Simulation summary

| Crystal | Space group | System | Theory | Vacuum work function [eV] |
|---|---|---|---|---|
| Cr2TeO6 | - | (001) slab, about 9 Å thick, with Se for the outermost O | PBEsol | 4.69 |
| Cu2PdY3 | P4/mmm | (110) face, 7.3 Å film | r2SCAN | 3.24 |
| trinickel silicide | I4/mmm | (100) face, 5.2 Å film | LDA | 4.92 |
| Zr4ScN5 | I4/m | (110) face, 20.3 Å film | r²SCAN+SOC | 2.17 |